Computed values

CoRu₃Sb₉Te₃ (R3) was studied in r²SCAN, where its lattice thermal conductivity along the a axis at 300 K from the Boltzmann transport equation with r2SCAN equals 9.59 W/mK, its κ_lat,b (300 K, BTE, r2SCAN) equals 9.59 W/mK, its phonon thermal conductivity along the c axis at 300 K from r2SCAN Boltzmann transport calculations equals 10.83 W/mK, its Λ50 at 300 K (phonon BTE, r2SCAN) equals 184.9 nm, its r2SCAN-BTE orientationally averaged lattice thermal conductivity at 300 K in the isotopically pure limit equals 10.18 W/mK and its 4-phonon to total scattering rate ratio for heat-carrying modes (phonon BTE, r2SCAN, 300 K) equals 2.7 %. β-ferric oxide was studied in PBEsol+DMFT at 600 K with no U on the anions, where its E(α = 5 μm⁻¹) in DMFT (insulator) equals 3.3 eV, its absorption coefficient at a wavelength of 633 nm from dynamical mean-field theory equals 0.0 per μm, its reflectivity at 633 nm (DMFT) equals 11 %, its paramagnetic-phase gap from DMFT optics equals 3.1 eV and its solar-weighted absorptance of a 200 nm layer from dynamical mean-field theory equals 4 %. Experimentally, it has a band gap of 1.9 eV (β).